Compound; System; Theory; Remark; E_form, charge state -1 [eV]
chlorine interstitial defect in a-In-Zn-O, In/Zn = 1/1; at a site where it rests at charge -1 as a chloride ion, with Cl bonded to In at 2.51 Å, Zn at 2.57 Å, Zn at 2.69 Å, Zn at 2.75 Å, Fermi level at the conduction band minimum, against ½Cl2; hybrid DFT (HSE06); "a learned potential made the glass; not checked against measurements; one site in one model"; 0.12